Relaxed structures from a DFT study of these cases:
- an O vacancy with added F near the interface of SiO2 on relaxed Si0.25Ge0.75(001)
- an O vacancy near the interface of SiO2 on relaxed Si0.25Ge0.75(001)

They can include metastable forms and reference structures, such as a clean host or a free molecule. Learned potentials proposed many of the starting structures, and made any amorphous part.

A periodic cell (FGe70H4O71Si66, charge +1), relaxed in r2SCAN:
212
Lattice="11.2212 0 0 0 11.2212 0 0.0683 0.5976 30.4881" pbc="T T T"
O 10.584 5.572 0.102
O 11.171 0.337 0.35
O 3.587 11.131 0.436
Ge 6.691 1.175 0.499
Ge 1.688 7.423 0.482
O 5.381 9.305 0.462
Si 4.807 4.822 0.708
Si 6.693 6.384 0.725
Si 0.993 1.51 0.829
Si 10.111 10.391 0.807
Si 9.646 4.498 0.885
Si 5.891 8.37 1.712
Si 2.779 0.376 1.817
Ge 5.68 2.933 1.918
Ge 2.915 5.807 1.867
Ge 0.11 8.646 1.946
Ge 8.36 0.182 2.021
Ge 11.049 3.038 2.12
Ge 8.319 5.746 2.322
Ge 4.191 1.595 3.324
Ge 1.467 4.398 3.33
Ge 4.308 7.252 3.279
Ge 7.064 9.811 3.314
Ge 1.593 10.017 3.305
Ge 9.875 7.266 3.409
Ge 9.715 1.585 3.518
Ge 7.022 4.179 3.579
Ge 0.043 0.117 4.736
Si 2.834 2.986 4.748
Si 2.919 8.605 4.734
Ge 5.596 11.288 4.68
Ge 5.572 5.723 4.78
Ge 0.035 5.772 4.769
Si 8.485 8.594 4.817
Si 8.436 2.923 4.984
Ge 1.442 1.569 6.124
Ge 7.069 7.139 6.129
Ge 1.479 7.203 6.114
Si 4.236 9.949 6.146
Ge 7 1.464 6.182
Si 4.181 4.338 6.164
Si 9.864 4.36 6.192
Si 9.863 9.958 6.163
Ge 5.585 2.926 7.543
Ge 2.819 5.742 7.548
Ge 0.032 8.567 7.55
Ge 5.633 8.555 7.521
Ge 2.844 11.344 7.536
Ge 0.025 2.951 7.553
Ge 8.458 5.733 7.571
Ge 8.463 11.316 7.569
Ge 4.202 1.539 8.999
Ge 9.842 1.54 8.981
Ge 1.437 4.323 8.982
Ge 7.048 4.291 8.973
Ge 4.222 7.158 8.961
Ge 9.835 7.165 8.992
Ge 1.453 9.937 8.997
Ge 7.055 9.906 8.974
Si 2.826 2.948 10.378
Si 8.459 2.918 10.372
Ge 5.605 5.709 10.359
Ge 11.209 5.69 10.381
Si 2.854 8.536 10.383
Si 8.438 8.557 10.382
Ge 5.628 11.31 10.373
Ge 11.236 11.335 10.408
Si 4.197 4.316 11.736
Ge 1.431 7.113 11.742
Ge 7.028 7.141 11.741
Si 4.231 9.912 11.748
Si 9.803 9.923 11.745
Ge 7.088 1.499 11.757
Ge 1.453 1.566 11.79
Si 9.814 4.282 11.754
Ge 5.606 2.924 13.076
Ge 8.437 5.701 13.107
Ge 11.172 8.502 13.087
Ge 2.887 11.325 13.139
Ge 11.214 2.954 13.203
Ge 2.789 5.632 13.182
Ge 5.612 8.538 13.173
Ge 8.479 11.302 13.216
Ge 1.381 9.911 14.429
Ge 7.036 4.297 14.526
Ge 4.323 1.519 14.576
Ge 9.843 7.041 14.554
Ge 4.094 7.191 14.573
Ge 7.074 9.857 14.633
Ge 9.84 1.557 14.658
Ge 1.407 4.271 14.727
Ge 5.264 5.448 15.737
Si 2.656 8.559 15.939
Si 2.792 2.722 16.013
Si 8.403 2.986 15.984
Si 8.521 8.446 15.966
Ge 0.07 11.287 15.981
Ge 5.749 11.321 16.038
Ge 11.247 5.793 16.134
Si 10.285 9.482 17.145
Ge 3.778 10.302 17.079
Si 2.015 0.758 17.177
Si 4.123 4.123 17.346
Si 0.833 7.814 17.273
Si 7.203 1.537 17.368
F 6.125 6.604 17.44
Ge 9.723 4.364 17.461
Si 7.475 7.474 17.858
H 10.608 3.341 18.193
O 8.442 0.935 18.298
O 3.226 5.062 18.39
H 3.995 9.911 18.538
Si 5.516 2.635 18.57
O 6.804 8.737 18.646
O 9.808 9.927 18.67
O 1.855 0.778 18.835
O 1.08 7.706 18.911
O 4.367 1.562 19.045
Si 8.733 5.859 19.116
Si 9.055 11.157 19.421
O 0.837 5.227 19.614
Si 2.34 4.654 19.701
O 9.951 6.745 19.746
Si 2.909 1.596 19.76
O 2.283 3.069 19.802
O 6.161 3.281 19.901
Si 0.332 6.729 19.971
Si 6.77 9.348 20.148
O 7.767 10.605 20.243
O 10.101 0.664 20.436
O 8.002 5.078 20.351
O 5.273 9.796 20.592
Si 6.652 4.4 20.946
O 5.53 5.552 21.014
O 2.954 5.215 21.07
O 7.246 8.155 21.144
O 3.13 1.077 21.252
O 3.939 7.615 21.252
O 0.69 7.146 21.479
Si 4.162 6.074 21.675
Si 4.426 9.06 21.782
Si 10.564 11.485 21.954
O 9.981 9.986 22.136
O 3.134 9.892 22.233
O 6.853 3.635 22.344
O 0.935 11.434 22.269
Si 2.543 11.389 22.442
Si 6.938 8.067 22.738
O 9.888 1.279 23.002
O 5.503 8.804 22.991
Si 0.498 6.924 23.068
O 6.917 6.527 23.194
O 4.162 5.888 23.278
O 11.051 5.493 23.395
Si 9.652 9.196 23.501
O 8.103 8.79 23.553
O 10.684 7.993 23.655
O 1.907 7.077 23.832
O 3.096 0.688 23.864
Si 6.56 3.121 23.856
O 5.17 2.312 24.009
O 7.688 2.043 24.26
Si 9.298 1.992 24.324
O 9.822 3.494 24.332
Si 3.19 6.358 24.494
Si 10.151 5.015 24.653
Si 7.2 5.955 24.692
O 9.836 10.15 24.743
O 6.585 4.456 24.791
Si 4.106 1.451 24.88
O 8.801 5.882 24.862
O 2.775 5.056 25.339
O 3.952 7.413 25.445
O 9.752 1.275 25.704
O 3.209 2.495 25.714
O 6.544 7.016 25.737
O 4.815 11.66 25.947
O 11 5.129 26.014
Si 10.272 10.996 26
O 0.664 10.951 26.131
Si 3.225 3.941 26.41
Si 5.205 7.636 26.449
O 5.252 9.211 26.837
O 4.674 4.28 27.032
Si 4.551 10.639 27.198
O 9.63 10.321 27.325
O 2.945 10.482 27.351
Si 1.477 11.097 27.525
Si 10.756 5.092 27.603
O 2.225 3.911 27.654
O 5.02 6.779 27.812
O 1.426 1.431 27.914
O 9.251 5.601 27.944
O 10.981 3.583 28.188
Si 5.252 5.218 28.206
O 6.812 4.801 28.319
O 0.6 6.125 28.268
Si 1.233 2.931 28.443
O 5.075 11.193 28.649
Si 10.337 9.78 28.675
O 0.678 10.249 28.654
O 10.363 8.183 28.873
Si 8.088 5.454 29.054
Si 0.192 7.099 29.501
O 4.531 4.985 29.636
H 7.45 2.327 29.748
O 7.557 6.851 29.736
O 9.525 10.429 29.908
O 1.6 2.928 30.011
O 8.677 4.488 30.238
Si 5.116 11.349 30.285
H 2.768 9.042 30.455

A periodic cell (FGe70H4O71Si66, net moment 1 μB), relaxed in r2SCAN:
212
Lattice="11.2212 0 0 0 11.2212 0 0.0683 0.5976 30.4881" pbc="T T T"
O 10.583 5.555 0.098
O 11.157 0.329 0.352
O 5.383 9.307 0.447
O 3.585 11.133 0.436
Ge 6.688 1.182 0.498
Ge 1.681 7.422 0.475
Si 4.803 4.817 0.715
Si 6.688 6.385 0.719
Si 0.985 1.495 0.839
Si 10.101 10.384 0.823
Si 9.641 4.493 0.892
Si 5.889 8.377 1.705
Si 2.779 0.375 1.822
Ge 5.684 2.939 1.929
Ge 2.914 5.815 1.865
Ge 8.356 0.193 2.025
Ge 0.113 8.648 1.951
Ge 11.051 3.041 2.121
Ge 8.318 5.756 2.319
Ge 4.188 1.605 3.326
Ge 1.465 4.411 3.329
Ge 4.307 7.265 3.275
Ge 7.057 9.824 3.31
Ge 1.595 10.023 3.31
Ge 9.873 7.277 3.411
Ge 9.713 1.595 3.522
Ge 7.024 4.195 3.585
Ge 0.047 0.134 4.738
Si 2.837 3.007 4.747
Si 2.924 8.62 4.739
Ge 5.6 11.307 4.682
Ge 5.576 5.746 4.781
Ge 0.039 5.79 4.77
Si 8.486 8.617 4.811
Si 8.442 2.941 4.989
Ge 1.445 1.595 6.121
Ge 1.481 7.224 6.118
Ge 7.071 7.171 6.127
Si 4.24 9.972 6.145
Ge 7.002 1.487 6.187
Si 4.183 4.363 6.165
Si 9.869 4.384 6.193
Si 9.864 9.98 6.161
Ge 2.854 0.156 7.53
Ge 5.591 2.958 7.547
Ge 5.641 8.59 7.526
Ge 0.037 2.983 7.555
Ge 2.827 5.77 7.554
Ge 8.466 5.77 7.562
Ge 0.035 8.595 7.551
Ge 8.471 11.342 7.572
Ge 4.207 1.571 9.002
Ge 9.849 1.577 8.978
Ge 7.054 4.343 8.964
Ge 1.446 4.354 8.992
Ge 4.23 7.196 8.964
Ge 9.839 7.194 8.994
Ge 7.06 9.943 8.984
Ge 1.463 9.975 8.985
Si 2.844 2.985 10.389
Si 8.474 2.981 10.352
Ge 11.225 5.735 10.387
Ge 5.612 5.751 10.365
Si 2.862 8.584 10.377
Si 8.438 8.581 10.382
Ge 0.035 11.377 10.397
Ge 5.64 11.361 10.386
Ge 7.081 1.608 11.738
Ge 1.461 7.151 11.741
Si 9.816 9.963 11.711
Ge 1.466 1.606 11.798
Si 9.828 4.326 11.757
Si 4.208 4.361 11.75
Ge 7.028 7.178 11.761
Si 4.241 9.952 11.752
Ge 5.647 3.032 13.126
Ge 8.428 5.714 13.12
Ge 11.184 8.54 13.06
Ge 8.493 11.394 13.117
Ge 11.24 3.012 13.209
Ge 2.83 5.709 13.194
Ge 5.584 8.56 13.193
Ge 2.911 11.377 13.151
Ge 1.403 9.927 14.406
Ge 9.831 7.091 14.523
Ge 7.099 9.967 14.508
Ge 4.336 1.612 14.58
Ge 9.839 1.589 14.608
Ge 7.018 4.409 14.631
Ge 1.438 4.351 14.725
Ge 4.164 7.139 14.654
Si 2.667 8.558 15.922
Si 8.506 8.569 15.856
Ge 0.086 11.336 15.913
Si 2.867 2.869 16.049
Si 8.404 2.98 15.964
Ge 5.765 11.362 15.987
Ge 5.629 5.824 16.137
Ge 11.218 5.834 16.124
Ge 3.781 10.34 17.013
Si 2.03 0.835 17.106
Si 6.655 7.824 17.081
Si 10.294 9.522 17.069
Si 0.795 7.85 17.25
Si 7.216 1.536 17.37
Si 4.303 4.25 17.389
Ge 9.896 4.18 17.421
H 10.98 3.115 17.711
O 8.443 0.903 18.293
O 3.45 5.103 18.546
H 4.005 9.976 18.48
Si 5.506 2.589 18.579
O 9.895 9.925 18.616
O 6.708 8.227 18.667
O 1.809 0.78 18.763
O 4.322 1.495 18.918
O 0.892 7.786 18.915
Si 9.026 11.061 19.368
O 1.014 5.295 19.532
Si 2.892 1.564 19.682
O 2.31 3.053 19.74
Si 2.457 4.634 19.74
Si 9.371 4.87 19.671
O 9.969 6.381 19.873
Si 0.342 6.7 19.978
Si 6.755 9.061 20.046
O 7.72 10.35 20.015
O 5.965 3.098 20.053
O 7.856 4.884 20.215
O 9.988 0.58 20.458
O 5.273 9.575 20.502
F 10.131 3.854 20.634
Si 6.577 4.262 20.973
O 5.52 5.465 21.101
O 3.111 1.033 21.175
O 2.954 5.071 21.207
O 7.282 8.025 21.173
O 3.878 7.503 21.319
O 0.708 7.129 21.488
Si 4.421 8.963 21.749
Si 4.153 5.976 21.763
Si 10.537 11.428 21.945
O 3.162 9.86 22.179
O 9.942 9.939 22.167
O 0.923 11.362 22.205
O 6.889 3.567 22.391
Si 2.539 11.347 22.372
Si 6.935 7.995 22.748
O 9.917 1.233 23.021
O 5.5 8.746 22.967
Si 0.499 6.902 23.074
O 6.892 6.466 23.243
O 11.036 5.478 23.404
O 4.176 5.834 23.37
Si 9.628 9.149 23.531
O 8.088 8.714 23.587
O 10.696 7.974 23.681
O 3.079 0.67 23.801
Si 6.579 3.055 23.894
O 1.904 7.045 23.85
O 5.185 2.251 24.024
O 7.706 1.974 24.305
Si 9.319 1.953 24.332
O 9.811 3.466 24.328
Si 3.175 6.334 24.541
Si 10.142 4.985 24.659
Si 7.187 5.899 24.732
O 6.599 4.387 24.838
O 9.787 10.108 24.777
Si 4.077 1.406 24.852
O 8.792 5.847 24.895
O 2.742 5.043 25.393
O 3.926 7.402 25.488
O 9.804 1.252 25.713
O 3.196 2.468 25.686
O 6.521 6.954 25.782
O 4.755 11.6 25.929
O 10.994 5.085 26.02
Si 10.27 10.958 26.014
O 0.662 10.864 26.144
Si 3.216 3.898 26.417
Si 5.189 7.602 26.482
O 5.25 9.178 26.872
O 4.664 4.236 27.046
Si 4.533 10.605 27.209
O 9.616 10.318 27.351
O 2.932 10.433 27.393
Si 1.462 11.048 27.543
Si 10.748 5.064 27.608
O 2.22 3.854 27.663
O 4.989 6.742 27.843
O 1.391 1.389 27.899
O 9.243 5.574 27.947
O 10.971 3.556 28.201
Si 5.237 5.179 28.221
O 6.803 4.779 28.328
O 0.591 6.104 28.265
Si 1.216 2.886 28.446
O 5.068 11.199 28.641
Si 10.318 9.759 28.697
O 0.661 10.222 28.685
O 10.345 8.16 28.87
Si 8.079 5.438 29.059
Si 0.185 7.084 29.497
H 7.443 2.326 29.74
O 4.524 4.941 29.653
O 7.551 6.842 29.728
O 9.507 10.403 29.931
O 1.598 2.887 30.008
O 8.667 4.481 30.249
Si 5.113 11.354 30.281
H 2.757 9.038 30.435

A periodic cell (FGe70H4O71Si66, net moment 1 μB), relaxed in r2SCAN:
212
Lattice="11.2212 0 0 0 11.2212 0 0.0683 0.5976 30.4881" pbc="T T T"
O 10.612 5.534 0.091
O 11.158 0.318 0.364
O 3.582 11.147 0.435
Ge 6.695 1.176 0.497
Ge 1.692 7.426 0.486
O 5.374 9.315 0.466
Si 4.811 4.833 0.718
Si 6.688 6.403 0.737
Si 0.977 1.499 0.821
Si 10.098 10.38 0.841
Si 9.637 4.497 0.877
Si 5.892 8.387 1.722
Si 2.779 0.391 1.821
Ge 5.694 2.942 1.92
Ge 2.926 5.819 1.878
Ge 8.359 0.192 2.041
Ge 0.122 8.648 1.962
Ge 11.05 3.042 2.112
Ge 8.332 5.762 2.318
Ge 4.205 1.605 3.327
Ge 1.478 4.402 3.328
Ge 4.324 7.264 3.292
Ge 7.072 9.818 3.329
Ge 1.611 10.027 3.314
Ge 9.894 7.268 3.422
Ge 9.734 1.59 3.526
Ge 7.045 4.191 3.582
Ge 0.069 0.131 4.75
Si 2.944 8.622 4.747
Ge 5.617 11.306 4.691
Si 2.859 3.004 4.753
Ge 5.603 5.74 4.792
Ge 0.065 5.78 4.777
Si 8.51 8.607 4.826
Si 8.466 2.936 4.989
Ge 1.477 1.586 6.134
Ge 1.512 7.214 6.125
Ge 7.105 7.154 6.147
Ge 7.033 1.479 6.192
Si 4.212 4.354 6.175
Si 9.903 4.365 6.196
Si 4.268 9.965 6.157
Si 9.894 9.969 6.174
Ge 5.675 8.583 7.539
Ge 2.888 11.367 7.545
Ge 5.629 2.948 7.555
Ge 0.073 2.973 7.57
Ge 8.511 5.742 7.572
Ge 2.863 5.764 7.567
Ge 0.071 8.582 7.562
Ge 8.503 11.335 7.583
Ge 4.254 1.557 9.013
Ge 9.893 1.557 8.993
Ge 1.489 4.343 9.009
Ge 7.109 4.309 8.98
Ge 4.275 7.181 8.98
Ge 9.891 7.161 9
Ge 7.101 9.931 9.001
Ge 1.507 9.954 9
Si 8.523 2.943 10.389
Si 2.902 2.978 10.398
Ge 0.06 5.722 10.42
Ge 5.68 5.736 10.365
Si 8.487 8.543 10.373
Si 2.913 8.571 10.399
Ge 0.077 11.353 10.409
Ge 5.684 11.351 10.409
Si 4.297 4.347 11.748
Si 9.872 9.897 11.704
Ge 1.522 1.587 11.79
Ge 7.144 1.555 11.793
Si 9.877 4.305 11.781
Ge 1.535 7.134 11.779
Ge 7.087 7.16 11.777
Si 4.295 9.938 11.779
Ge 11.244 8.519 13.094
Ge 8.533 11.254 13.138
Ge 0.084 2.98 13.207
Ge 5.722 3.031 13.154
Ge 2.957 5.702 13.203
Ge 8.481 5.704 13.153
Ge 5.652 8.545 13.217
Ge 2.961 11.37 13.164
Ge 1.454 9.928 14.436
Ge 9.892 1.489 14.535
Ge 4.408 1.593 14.582
Ge 9.893 7.068 14.564
Ge 7.15 9.866 14.63
Ge 1.546 4.334 14.682
Ge 7.068 4.429 14.693
Ge 4.257 7.156 14.711
Si 8.484 2.889 15.861
Si 2.743 8.585 15.945
Si 2.95 2.874 16.035
Si 8.567 8.457 16.006
Ge 0.141 11.332 15.955
Ge 5.818 11.357 16.009
Ge 0.162 5.844 16.086
Ge 5.703 5.881 16.262
Ge 10.47 3.722 16.863
Ge 3.823 10.384 17.043
Si 2.1 0.883 17.125
Si 10.352 9.518 17.138
Si 7.243 1.577 17.341
Si 0.895 7.86 17.274
Si 4.261 4.315 17.431
Si 7.203 7.346 17.653
O 8.442 0.932 18.292
H 10.784 3.213 18.277
F 8.693 4.736 18.348
O 3.217 5.098 18.494
O 6.484 8.585 18.516
H 4.014 10.046 18.517
Si 5.602 2.738 18.582
O 9.897 9.961 18.67
O 1.939 0.863 18.787
O 1.04 7.694 18.924
O 4.443 1.705 19.138
Si 8.433 6.037 19.252
Si 9.014 11.114 19.388
O 0.734 5.208 19.573
O 9.844 6.755 19.585
Si 2.253 4.679 19.737
Si 2.954 1.658 19.77
O 2.264 3.098 19.906
O 6.43 3.312 19.861
Si 0.21 6.708 19.909
Si 6.617 9.246 19.99
O 7.696 10.439 20.062
O 9.962 0.645 20.485
O 5.177 9.779 20.533
O 7.864 5.371 20.621
Si 6.605 4.423 21.006
O 5.297 5.359 21.001
O 7.094 8.075 21.029
O 2.722 5.3 21.149
O 3.131 1.054 21.242
O 3.905 7.589 21.254
O 0.477 7.128 21.443
Si 4.027 6.043 21.696
Si 4.361 9.055 21.748
Si 10.504 11.488 21.973
O 3.065 9.875 22.22
O 9.97 9.978 22.183
O 0.887 11.471 22.233
O 6.803 3.615 22.38
Si 2.495 11.385 22.415
Si 6.853 8.023 22.637
O 5.461 8.822 22.942
Si 0.388 6.89 23.034
O 9.844 1.265 23.054
O 6.788 6.494 23.143
O 4.095 5.874 23.3
O 10.921 5.468 23.365
O 8.06 8.697 23.422
Si 9.586 9.157 23.509
O 10.647 7.984 23.707
O 1.817 7.01 23.77
O 3.029 0.669 23.857
Si 6.494 3.104 23.881
O 5.109 2.286 24.003
O 7.626 2.036 24.306
Si 9.235 1.97 24.371
O 9.762 3.471 24.421
Si 3.097 6.345 24.489
Si 10.052 5.018 24.652
Si 7.086 5.951 24.652
O 6.483 4.45 24.803
O 8.688 5.872 24.828
O 9.628 10.079 24.795
Si 4.039 1.433 24.87
O 2.713 5.051 25.36
O 3.829 7.43 25.435
O 9.677 1.223 25.738
O 3.155 2.487 25.705
O 6.433 7.027 25.683
O 4.757 11.653 25.942
O 10.923 5.202 25.992
Si 10.16 10.928 26.018
O 0.557 10.849 26.11
Si 3.179 3.927 26.414
Si 5.103 7.636 26.42
O 5.157 9.205 26.829
O 4.625 4.255 27.05
Si 4.481 10.642 27.197
O 2.871 10.52 27.34
O 9.546 10.286 27.371
Si 1.381 11.086 27.491
O 2.171 3.89 27.65
Si 10.713 5.139 27.585
O 1.268 1.433 27.818
O 4.944 6.767 27.779
O 9.214 5.651 27.941
O 10.92 3.624 28.162
Si 5.212 5.22 28.201
O 0.58 6.154 28.241
O 6.781 4.833 28.303
Si 1.148 2.92 28.407
O 5.025 11.183 28.645
Si 10.286 9.768 28.712
O 0.621 10.254 28.657
O 10.334 8.175 28.92
Si 8.055 5.483 29.05
Si 0.194 7.097 29.507
O 4.519 5 29.645
H 7.462 2.318 29.744
O 7.528 6.878 29.735
O 9.488 10.419 29.95
O 1.548 2.875 29.964
O 8.651 4.513 30.227
Si 5.104 11.354 30.282
H 2.76 9.047 30.438

A periodic cell (FGe70H4O71Si66, charge -1), relaxed in r2SCAN:
212
Lattice="11.2212 0 0 0 11.2212 0 0.0683 0.5976 30.4881" pbc="T T T"
O 10.629 5.499 0.126
O 11.167 0.369 0.33
O 5.365 9.313 0.447
O 3.572 11.146 0.42
Ge 6.679 1.187 0.495
Ge 1.7 7.421 0.5
Si 4.807 4.818 0.719
Si 6.685 6.394 0.723
Si 10.108 10.414 0.781
Si 0.978 1.532 0.872
Si 9.637 4.479 0.913
Si 5.88 8.383 1.706
Si 2.775 0.385 1.818
Ge 5.683 2.942 1.933
Ge 2.92 5.808 1.88
Ge 0.106 8.668 1.931
Ge 8.358 0.193 2.009
Ge 11.024 3.035 2.173
Ge 8.315 5.765 2.321
Ge 4.185 1.608 3.326
Ge 1.458 4.415 3.343
Ge 4.308 7.266 3.283
Ge 7.055 9.828 3.302
Ge 1.587 10.032 3.303
Ge 9.873 7.29 3.404
Ge 9.691 1.578 3.546
Ge 7.023 4.199 3.588
Ge 0.041 0.129 4.749
Si 2.915 8.623 4.734
Ge 5.598 11.312 4.681
Si 2.832 3.007 4.752
Ge 5.575 5.747 4.788
Ge 0.034 5.802 4.773
Si 8.481 8.62 4.808
Si 8.428 2.941 5
Ge 1.439 1.596 6.125
Ge 1.475 7.232 6.124
Ge 7.071 7.172 6.128
Si 4.235 9.974 6.139
Ge 6.989 1.489 6.199
Si 4.177 4.364 6.167
Si 9.863 4.387 6.191
Si 9.855 9.977 6.167
Ge 2.849 0.155 7.53
Ge 5.634 8.59 7.519
Ge 0.029 2.986 7.555
Ge 5.579 2.961 7.556
Ge 2.821 5.773 7.557
Ge 8.463 5.771 7.566
Ge 0.025 8.596 7.559
Ge 8.463 11.342 7.577
Ge 4.197 1.569 9.006
Ge 9.842 1.579 8.979
Ge 7.046 4.347 8.967
Ge 1.438 4.356 8.993
Ge 4.226 7.199 8.964
Ge 9.834 7.191 9.002
Ge 7.05 9.937 8.983
Ge 1.456 9.977 8.988
Si 2.834 2.985 10.389
Si 8.463 2.98 10.352
Ge 11.222 5.735 10.394
Ge 5.607 5.758 10.37
Si 2.852 8.582 10.377
Si 8.427 8.576 10.385
Ge 0.029 11.38 10.399
Ge 5.632 11.355 10.384
Ge 7.072 1.599 11.733
Si 4.201 4.362 11.745
Ge 1.457 7.152 11.75
Si 9.81 9.959 11.708
Ge 1.458 1.607 11.801
Si 9.815 4.328 11.755
Ge 7.021 7.18 11.779
Si 4.231 9.948 11.753
Ge 5.643 3.031 13.111
Ge 8.422 5.705 13.131
Ge 11.164 8.531 13.067
Ge 8.483 11.384 13.112
Ge 11.225 3.012 13.205
Ge 2.84 5.717 13.199
Ge 5.569 8.567 13.207
Ge 2.901 11.373 13.153
Ge 1.389 9.923 14.409
Ge 9.792 7.111 14.545
Ge 7.112 9.955 14.517
Ge 4.323 1.62 14.569
Ge 9.834 1.574 14.602
Ge 6.989 4.408 14.63
Ge 1.427 4.358 14.71
Ge 4.187 7.115 14.68
Si 8.391 2.973 15.921
Si 2.664 8.547 15.912
Si 8.396 8.493 15.922
Ge 0.067 11.317 15.923
Si 2.841 2.861 16.025
Ge 5.764 11.365 15.971
Ge 11.21 5.843 16.101
Ge 5.719 5.89 16.178
Si 10.23 9.493 17.047
Ge 3.811 10.307 17
Si 2.032 0.813 17.09
Si 0.776 7.859 17.239
Si 6.367 8.105 17.167
Si 4.319 4.259 17.29
Si 7.22 1.55 17.355
Ge 9.888 4.171 17.372
H 10.968 3.105 17.677
O 8.464 0.935 18.274
Si 5.488 2.61 18.526
O 3.48 5.105 18.476
H 4.001 9.982 18.483
O 9.87 9.927 18.606
O 1.825 0.777 18.758
O 6.787 8.219 18.783
O 4.353 1.477 18.915
O 0.895 7.771 18.91
Si 9.031 11.086 19.347
O 1.035 5.253 19.449
Si 9.361 4.85 19.622
Si 2.917 1.558 19.662
O 2.362 3.056 19.721
Si 2.498 4.635 19.667
O 9.987 6.347 19.847
Si 0.361 6.642 19.932
O 5.865 3.219 19.994
O 7.717 10.437 20.037
Si 6.792 9.118 20.104
O 7.856 4.89 20.193
O 10.007 0.589 20.442
F 10.113 3.826 20.588
O 5.301 9.629 20.564
Si 6.54 4.33 20.924
O 2.995 5.111 21.124
O 5.556 5.587 21.116
O 3.107 1.046 21.172
O 3.865 7.571 21.338
O 7.353 8.164 21.291
O 0.761 6.972 21.463
Si 4.148 6.037 21.732
Si 4.426 9.016 21.785
Si 10.523 11.422 21.93
O 9.954 9.921 22.147
O 3.152 9.895 22.212
O 0.904 11.394 22.212
O 6.808 3.603 22.341
Si 2.519 11.379 22.372
Si 6.95 8.118 22.843
O 9.853 1.198 23.01
Si 0.445 6.753 23.027
O 5.48 8.804 23.032
O 4.115 5.865 23.34
O 6.94 6.573 23.293
O 11.047 5.306 23.413
O 10.475 7.733 23.456
Si 9.657 9.096 23.492
O 8.07 8.892 23.713
O 3.031 0.705 23.812
Si 6.503 3.1 23.842
O 1.795 7.005 23.895
O 5.119 2.286 24.016
O 7.639 2.028 24.235
Si 9.236 1.882 24.328
O 9.865 3.333 24.515
Si 3.125 6.334 24.531
Si 10.148 4.89 24.696
Si 7.181 5.907 24.742
O 10.214 9.892 24.744
O 6.515 4.426 24.79
Si 4.042 1.419 24.859
O 8.778 5.731 24.909
O 2.752 5.03 25.395
O 3.9 7.398 25.473
O 9.547 1.016 25.658
O 3.174 2.457 25.739
O 6.517 6.948 25.814
O 4.742 11.601 25.915
O 11.011 5.114 26.038
Si 10.302 10.86 25.989
O 0.66 11.101 26.224
Si 3.222 3.903 26.438
Si 5.162 7.596 26.474
O 5.224 9.175 26.86
O 4.681 4.228 27.05
Si 4.522 10.61 27.2
O 9.653 10.141 27.289
O 2.922 10.447 27.396
Si 10.766 5.073 27.624
Si 1.479 11.113 27.613
O 2.246 3.892 27.703
O 4.952 6.74 27.838
O 9.26 5.579 27.966
O 1.509 1.416 28.099
O 10.998 3.559 28.204
Si 5.239 5.185 28.221
O 6.811 4.805 28.32
O 0.607 6.113 28.284
Si 1.254 2.941 28.522
O 5.066 11.198 28.632
Si 10.33 9.721 28.693
O 0.664 10.209 28.681
O 10.35 8.139 28.966
Si 8.085 5.45 29.067
Si 0.213 7.06 29.544
H 7.423 2.334 29.732
O 4.535 4.938 29.655
O 7.556 6.854 29.733
O 9.515 10.456 29.875
O 1.58 3.021 30.093
O 8.663 4.485 30.256
Si 5.103 11.359 30.275
H 2.77 9.028 30.431
